Crystal; System; Functional; Remark; Result
elementary step *CH2CCHC(CH2)OH → *CH2CCHC(CH2)O + *H on the Ni/Si-terminated (010) facet of NiSi in the cell setting with b < a < c; -; rev-vdW-DF2; this method missed its lab check; "activation barrier from the adsorbed reactant 0.55 eV; energy of the transition state relative to the gas-phase reactant -2.89 eV"
aqueous reaction with reactants Si(NH2)3(OSiH3) and H2O2 and products Si(NH2)3(OOH) and SiH3(OH); undissociated molecules at 1 mol/L in pure water, no explicit solvent; ωB97M-V/C-PCM//B3LYP-D4; checked against only a few measurements; Gibbs energy of reaction at 25 °C 22.0 kJ/mol
SiH2I2* → SiHI2* + H* on F-precovered, Si-terminated tetragonal WSi2(112) (14.5 F/nm²); 1.24 nm² cell; harmonic transition-state theory on rev-vdW-DF2; "this method missed its lab check on clean surfaces' barriers; the surface itself rearranges; the layer rearranges into a lower form than its reference; the layer has a lower arrangement that the search missed; counts from the reactant's rearranged layer; may include a further rebuilding of the surface; only an estimate, as no saddle converged"; "log10 of the forward rate constant in s⁻¹ (200 °C) -2.8; log10 of the forward rate constant in s⁻¹ (300 °C) 0.0; log10 of the forward rate constant in s⁻¹ (400 °C) 1.9"
single hafnium atom in place of Ni in the top plane of the ferromagnetic Ni (111) surface; -; rev-vdW-DF2; this method missed its lab check on pure metals; "substitution energy (Hf taken from solid Hf, Ni returned to ferromagnetic solid Ni) -1.63 eV; segregation energy (from the like site 4.0 Å deep, negative if this site is favored) -0.42 eV"